Simulation summary

Task: estimate the ωB97M-V without VV10//ωB97X-D3(BJ) result for gaseous TaF4(NHMe) (name: tetrafluoro(methylamido)tantalum) (remark: not checked against measurements).
Answer: average static electronic dipole polarizability 9.21 Å^3